DFT results

An O atom (bonded to 2 In, 1 Ga and 1 Zn; 3.89 Å from the defect) at interstitial H (charge +1; as a hydroxyl; nearest metals Ga at 2.4 Å, In at 2.6 Å, In at 2.7 Å, In at 2.8 Å and In at 3.1 Å) in amorphous oxide with a metal composition of In:Ga:Zn = 2:1:3 was studied in r2SCAN (remark: such values missed their lab check; a learned potential made the glass), where its ¹⁷O NMR quadrupolar coupling parameter C_Q equals -2.83 MHz and its ηQ equals 0.75. Within PBEsol, perovskite SrHfO₃ with 2 substitutional Al_Hf and 1 V_O in 8 formula units (lowest arrangement found, stress-free, space group Amm2, pseudocubic axes a ≤ b ≤ c) (remark: the same calculation in r2SCAN+rVV10 missed its lab check) is found to have a soft-mode frequency (E ∥ a) of 73 cm-1, a soft TO mode frequency for E ∥ b of 73 cm-1, a soft-mode frequency (E ∥ c) of 125 cm-1, a fraction of the a-axis ionic permittivity due to the soft mode of 0.13, a relative weight of the soft mode in the phonon part of the permittivity (E ∥ b) of 0.13 and a c-axis soft-mode contribution normalized to the c-axis ionic dielectric constant of 0.23. Within rev-vdW-DF2, the reaction Al(CH3CH(CH2)CH3)2(Cp)* → Al(CH3CH(CH2)CH3)(Cp)* + CH3CH(CH2)CH3* on Al-terminated RuAl(100) (remark: this method puts whole depositions too far uphill) is found to have an energy change of the surface reaction, each species adsorbed on its own of -0.03 eV. Within rev-vdW-DF2, the reaction CH3C(C)CCH2* → CH3CC* + CH2C* on Ru/Si-terminated CsCl-type RuSi(110) is found to have a C–C distance at the transition state (breaking bond) of 2.05 Å, an imaginary frequency of the transition state (magnitude, rigid slab) of 405 cm-1, a Q_ads^TS (Bader, net) of -1.90 e and a ZPE(TS) − ZPE(reactant state) of -0.08 eV. Within r2SCAN+rVV10, tetrakis(ethylmethylamido)hafnium adsorbed on Si(100) (2×1) reconstructed surface with every dimer atom capped by one H (1.18 nm² surface unit cell) is found to have a change in the surface-normal dipole moment per cell on adsorption, positive if its positive end is on the vacuum side of 0.12 e Å, a ZPVE contribution to the adsorption energy of 0.02 eV and a harmonic ΔS of adsorption at 250 °C and 1 bar of -226 J/(mol K). An Al_Ti center in TiSi₂ (Fddd) (axes labelled so that c > b > a) was studied in RPBE + defect scattering theory (remark: not checked against measurements), where its Δρ0,avg/c in the dilute limit equals 25.4 μΩ cm per at.%. scandium-doped ZrO₂ in the polar Pca2_1 phase, Sc on 6.25% of cation sites with compensating V_O on 1.56% of O sites (zero pressure, single Zr₃₀Sc₂O₆₃ SQS realization, uniform (no nucleation or domain walls) switching through the tetragonal phase) was studied in r2SCAN (remark: not checked against measurements), where its ΔEsw (switching barrier) equals 30.2 meV per formula unit, its energy offset of the reversed-polarization state from the starting state, without dopant migration equals 4.5 meV per formula unit and its spontaneous polarisation along c, taken as half the switched charge equals 47.8 μC cm⁻². Within PBEsol, a W_Si center in PtSi (Pnma) (remark: the crystal distorts easily, so it may depend on the cell) is found to have an Ω_rel (supercell size: 192 sites) of 3.6 Å³, a nearest defect atom–Pt distance of 2.58 Å, an off-centre displacement of the W defect atom from its site of 0.29 Å and a Bader net charge of the tungsten atom forming the defect of 0.85 e. Within PBEsol (partly with r2SCAN force constants) + T-matrix and Boltzmann transport, In on Si's site in 3C-SiC (F-43m) (charge -1, no free-carrier scattering, 1e20 defects/cm³) (remark: the same calculation in r2SCAN missed its lab check on dopants that give free carriers; the defect's scattering is probably a little low; may not be converged in the phonon mesh; from a small supercell, whose images affect the defect strongly) is found to have a lattice thermal conductivity (T = 300 K, boundary mean free path Λb = 20 nm) of 30.3 W m⁻¹ K⁻¹, a lattice thermal conductivity (T = 300 K, boundary mean free path Λb = 100 nm) of 67.1 W m⁻¹ K⁻¹ and a lattice thermal conductivity (T = 300 K, boundary mean free path Λb = 1000 nm) of 106 W m⁻¹ K⁻¹. Within LDA, Pb-doped Sr₂TiO₄ (Ruddlesden-Popper phase, 4 Sr replaced per 4 formula units) (lowest arrangement found, stress-free, space group P21/m, the ideal Ruddlesden-Popper cell's axes a ≤ b) (remark: the same calculation in PBEsol on the r2SCAN+rVV10 structure missed its lab check) is found to have an ε∞ along a of 6.56, an optical dielectric constant along the b axis of 6.08 and a high-frequency dielectric constant along c of 5.86. Within ωB97M-V//r2SCAN+rVV10, AlMe2Cl adsorbed on bare Si0.5Ge0.5(100), with buckled dimers (p(2×2)) (coverage 0.82 per nm², reacted: split into AlCH3Cl (on Ge and Si) and CH3 (on Si), 1 Al-C bond opened) (remark: the same calculation in r2SCAN+rVV10 missed its lab check; one random arrangement of the alloy; counts from the monomer, though the vapour can be largely dimers; other products may be lower) is found to have an energy of reactive adsorption from the gas phase, negative for exothermic adsorption of -2.60 eV. zinc- and germanium-codoped wurtzite GaN, with 16.7% and 16.7% of cation sites occupied, respectively (cell and ions relaxed to zero stress, single Ga₃₂Zn₈Ge₈N₄₈ SQS cell) was studied in r2SCAN (remark: not checked against measurements), where its electromechanical coupling factor kt² equals 1.1 %. Within transition-state theory on rev-vdW-DF2//r2SCAN+rVV10, tetraisopropoxohafnium adsorbed on a full inhibitor layer of acetic acid (bound by AcOH + NH2* → C2H3O2* + NH3; 4.3 per nm²), less one molecule per cell, on a-Si₃N₄ with 4.3 NH₂/nm² and 4.3 NH/nm² (lateral cell area 1.16 nm², under 10 Pa of gas) (remark: not checked against measurements; crowded by its periodic images; one patch of a glass that a learned potential made; the slab has a lower form; with estimated vibrations) is found to have a log10 θ_mol,eq (fractional, non-reactive) at 250 °C of -8.7. Within CCSD(T)//ωB97X-D3(BJ), the appearance of F⁺ from gaseous PtF₃ under electron impact (co-products: PtF₂ + 2 e⁻) (remark: not checked against measurements) is found to have a thermodynamic threshold energy at 0 K of 19.50 eV. Within rev-vdW-DF2 on r2SCAN+rVV10 geometries, Pt adatom on a free-standing 1H-MoTe₂ monolayer with a V_Te2 column vacancy (top and bottom Te of the same column missing) (remark: not checked against measurements; leaving the opening costs more) is found to have an out-of-plane migration barrier through the layer, starting at the deepest site of 1.10 eV. Within LAK on r2SCAN geometries, an In atom (neighbours O at 2.04, 2.13, 2.13, 2.15 and 2.16 Å; nearest metal Ga at 3.01 Å; 4.63 Å from the defect) at an O vacancy (charge +1; the missing O was bonded to 3 Ga; nearest metals Ga at 1.8 Å, Ga at 2.0 Å, Ga at 2.2 Å, In at 3.3 Å and Ga at 3.4 Å) in amorphous In-Ga oxide (In:Ga = 1:2) (remark: not checked against measurements; a learned potential made the glass; the isotropic part lacks core polarization; this form is never the stable one in HSE06) is found to have an a_iso(¹¹⁵In) of 65.5 MHz, a ¹¹⁵In hyperfine interaction along the principal axis of weakest coupling of 63.0 MHz, a middle eigenvalue of the In-115 hyperfine matrix (ordered by magnitude) of 63.2 MHz and a principal value of A(¹¹⁵In) with the largest magnitude of 70.4 MHz. Within a collision-limit estimate on ωB97M(2)//PBE0-D3(BJ) with Lindemann falloff, the gas-phase reaction CH3C(CH3)NH → CH3CNH + CH3 (remark: not checked against measurements) is found to have an upper bound on the rate constant as log10(k/s⁻¹), 300 °C, 100 Pa N₂ of -15.4. the surface reaction CH₂C(CH₂)NCCH₂_ads → CH₂C(CH₂)N_ads + CH₂C_ads at the Al-terminated (001) surface of θ-CuAl₂ was studied in optB88-vdW//rev-vdW-DF2 (remark: not checked against measurements; the surface itself rearranges), where its energy change of the surface reaction, each species adsorbed on its own equals -0.70 eV. As on O's site in wurtzite ZnO (P63mc) (charge 0, spin 1/2, about Cs symmetry, nucleus: O with 4 Zn at 1.97 to 1.99 Å, 3.33 Å from the atom with the most spin, mean of 2 alike) was studied in HSE06, where its site-projected net spin of p character (PAW sphere) equals 0.026 electrons. Within r2SCAN, an O atom (bonded to 1 In and 2 Ga; 2.95 Å from the defect) at an O vacancy holding one H (charge -1; as H on metal; the missing O was bonded to 1 In and 2 Ga; nearest metals Ga at 1.5 Å, In at 1.6 Å, Ga at 2.3 Å, Ga at 3.3 Å and Zn at 3.6 Å) in amorphous oxide with a metal composition of In:Ga:Zn = 1:4:1 (remark: not checked against measurements; a learned potential made the glass; metals trap two of the electrons, and in HSE06 such forms are almost never as stable as charge +1; without the cell's charged background, about 0.2 eV higher per unit of positive charge; with the core hole its sign may differ) is found to have an O 1s binding energy shift in the initial-state approximation, relative to the O mean in the pristine film of -0.09 eV and an initial-state oxygen 1s core-electron binding energy minus that of the same atom without the defect of -0.32 eV. A Ga atom (bonded to 4 O; 2.90 Å from the defect) at interstitial H (charge +1; as a hydroxyl; nearest metals In at 2.5 Å, Zn at 2.7 Å, In at 2.8 Å, Ga at 2.9 Å and In at 3.1 Å) in amorphous oxide with a metal composition of In:Ga:Zn = 2:1:2 was studied in r2SCAN (remark: not checked against measurements; a learned potential made the glass; without the cell's charged background, about 0.2 eV higher per unit of positive charge; with the core hole its sign may differ), where its Ga 1s binding energy shift in the initial-state approximation, relative to the Ga mean in the pristine film equals 0.21 eV and its initial-state gallium 1s core-electron binding energy minus that of the same atom without the defect equals 0.08 eV. Within ωB97X-D3(BJ), gaseous CHFI⁺ (singlet, cation of: fluoroiodomethyl radical) is found to have a C Hirshfeld charge of 0.23 e, a H Hirshfeld charge of 0.14 e, a F Hirshfeld charge of 0.09 e and an I Hirshfeld charge of 0.53 e. Within r2SCAN, silicon impurity at the CSL Σ7 (21-30)[0001] symmetric tilt boundary in close-packed hexagonal ruthenium (preferred interstitial site, areal solute density 1/0.61 nm⁻²) (remark: this method missed its lab check) is found to have a ΔE_seg (bulk Ru substitutional reference, negative = exothermic segregation) of -0.43 eV. O interstitial in an amorphous In-Zn mixed oxide (In:Zn = 1:3 by moles of metal) (at a site where it rests at charge 0 as a peroxide ion, with O bonded to Zn at 1.98 Å, In at 2.13 Å, and O bonded to Zn at 1.95 Å, Zn at 2.16 Å, Zn at 2.19 Å) was studied in HISS (remark: a learned potential made the glass; not checked against measurements, and a related check on crystals missed; one site in one model), where its Ec − ε(0/2-) equals 1.14 eV and its ε(0/2-) − Ev equals 1.82 eV.